DFT results

| Compound | System | Theory | Remark | Result |
|---|---|---|---|---|
| amorphous HfO2 with 6.7 F per nm² | reaction F* + MoO2Cl2 → MoO2FCl2* (bound by one of its O in the place of that F), 1.19 nm² cell, gas at 10 Pa | transition-state theory on rev-vdW-DF2//r2SCAN+rVV10 | this method missed its lab check on sticking probabilities; a lower path may exist; includes a rearrangement of the surface; one patch of a glass that a learned potential made; the product can fall back, so it assumes a further step that takes 1 s; the slab has a lower form; with estimated vibrations | lg(r_net / s⁻¹) per site, competing pathways excluded, T = 150 °C -6.5; lg(r_net / s⁻¹) per site, competing pathways excluded, T = 250 °C -7.8; lg(r_net / s⁻¹) per site, competing pathways excluded, T = 350 °C -8.7; lg(r_net / s⁻¹) per site, competing pathways excluded, T = 450 °C -9.3 |
| pristine (100) surface of TiN | reaction Mo(CO)6 → Mo(CO)5* + CO* at a full inhibitor layer of ethanethiol (bound by EtSH → C2H5S* + ½ H2; 5.0 per nm²), 1.78 nm² cell | r2SCAN+rVV10 | - | d(Mo–C) of the reacting pair at the TS 3.53 Å; d(C–Ti) of the reacting pair at the TS 2.48 Å |
| non-crystalline SiO2 with 4.1 surface OH groups per square nanometer | MoCl5 adsorbed on a full inhibitor layer of benzoic acid (bound by PhCOOH + OH* → C7H5O2* + H2O; 3.4 per nm²), less one molecule per cell,, 1.45 nm² cell | rev-vdW-DF2//r2SCAN+rVV10 | not checked against measurements; one patch of a glass that a learned potential made; the slab has a lower form | adsorption energy for molecular (undissociated) adsorption, negative if favourable -1.17 eV |